DFT results

Rb2AgTaS4 (Fddd), (010) surface, 6.8 Å film; LDA; ionization energy: 4.7 eV
(100)-oriented CdHg2Se2Te surface (Cmc21), d_slab = 6.6 Å; HSE; ionization energy: 6.0 eV
(100)-oriented ordered BaS0.2Se0.8 surface (Immm), d_slab = 6.9 Å; HSE; ionization energy: 4.0 eV
ordered InTe0.25Se0.375S0.375, freestanding sheet; r2SCAN+rVV10 (remark: doubtful); ionization energy: 5.7 eV